When the gas-phase ion-pair formation e⁻ + WOF4(OMe2) → WOF3(OMe2)⁺ + F⁻ + e⁻ is calculated with r²SCAN-D4//ωB97X-D3(BJ) (remark: not checked against measurements), the thermochemical reaction threshold ΔE(0 K) is 9.23 eV.
When a surface Al atom (bonded to 6 Ru and 3 Al, and to O of the adsorbate; level with the adsorbate-free surface's top heavy atom) beside reacted N2O (split into N2 (on Ru) and O (on Al and Ru)) on clean RuAl(110) (surface coverage 1.00 nm⁻²) is calculated with RPBE ΔSCF on r²SCAN+rVV10 geometries (remark: its lab check passed, but had no case like this; other products may be lower), the Al 2p3/2 BE shift from the substrate signal is 0.43 eV.
We ran r²SCAN+rVV10 on the reaction SiHCl3(g) + H* → SiHCl2* + HCl(g) (exchange with a surface group; the two bonds swap partners) at a surface Ge atom next to Si on H-covered Si(001)-2×1 (2.36 nm² supercell) and found that its ZPE correction to the activation barrier, relative to the adsorbed state is -0.07 eV, its zero-point energy correction to the transition-state energy relative to the separated reactants is -0.06 eV, its ΔE_ZPE of adsorption, prior to reaction is 0.01 eV and its zero-point correction to ΔE_rxn, from the separated reactants to the separated products is -0.05 eV.
When interstitial H in amorphous InGaZnO4 (cooled at 270 K/ps) (mean over sites) is calculated with HSE06 (relaxed in HSE06) (remark: a learned potential made the glass; not checked against measurements; in r2SCAN it would probably ionise first at some sites), the ΔE‡ of the lowest-barrier H hop among metals, defect charge -1 is 0.84 eV.
We ran r²SCAN+rVV10 on the reaction NH2* + EtOH → OEt* + NH3 (EtOH = ethanol) on amorphous Si3N4 film surface with NH2 and NH site densities of 4.3 and 4.3 nm⁻², respectively (surface cell area 1.16 nm²) (remark: its edge-sharing tetrahedra may be unusually reactive; one patch of a glass that a learned potential made; the slab has a lower form) and found that its product-state length of the newly formed Si–O bond is 1.65 Å.
When vacancy-compensated Lu-doped Pca2₁ Hf0.5Zr0.5O2, Lu on 12.5% of cation sites and vacancies on 3.12% of O sites (cell relaxed to zero stress, single Hf14Zr14Lu4O62 SQS, all units switched together via the tetragonal structure) is calculated with r²SCAN+rVV10, the mean anion travel with respect to the cation sublattice is 0.408 Å and the effective anion charge averaged over the switching path is -2.01 e.
When the gas-phase ion-pair dissociation e⁻ + SbFCl → SbCl⁺ + F⁻ + e⁻ is calculated with r²SCAN-D4//ωB97X-D3(BJ) (remark: not checked against measurements), the thermochemical reaction threshold ΔE(0 K) is 9.57 eV.
We ran r2SCAN on substitutional Ir on the C site in 4H-SiC (Wyckoff 2a site, 4-fold coordinated by Si, mean neighbour distance 1.89 Å) and found that its number of unpaired spins in charge state +1 is 0.0, its number of unpaired spins in charge state 0 is 1 and its number of unpaired spins in charge state -1 is 0.0.